tetragonal BaAl₂GaSi in #107 | MS2 | density of states within about 0.4 eV of the Fermi energy: 0.400 states/eV per atom
HfAu4Al3 in P4/mmm | HISS | density of states within about 0.2 eV of the Fermi energy: 0.198 states/eV per atom
tetragonal Mg₄Cd₃O₇ in #139, lattice fixed to that of Mg₄Zn₃O₇ | AM05 | calculated minimum direct band gap: 1.728 eV
tetragonal Ba₂HgP₂ in #139 | LAK | V/N: 36.8 Å^3/atom